Calculated properties

Within r2SCAN, indium monoarsenide (InAs) (space group F-43m) (under a constant hydrostatic tension of 2 GPa, in tension along [111], other stresses relaxed, stress and strain counted from the hydrostatic state) is found to have a d_min(In–As) at peak stress (neighbor pairs of the unstrained lattice) of 2.7 Å and a max. In-As interatomic distance at max. stress (zero-strain neighbor list) of 3.04 Å.